First-principles data

| Compound | Space group | System | Method | Volume [Å³ per atom] |
|---|---|---|---|---|
| Ba2CN2Br2 | C2/m, no. 12 | under biaxial strain of -1.5% in the (001) plane | PET-MAD-S 1.6+D3(BJ) (machine-learned potential) | 26 |
| GaAlAsSb | P3m1, no. 156 | at 6 gigapascals | PBEsol | 24 |
| ZnInNO | Pmc21 | - | SevenNet-l3i5 (machine-learned potential) | 14 |
| AgBiSeF2 | Cmcm, no. 63 | - | HSE06 | 22 |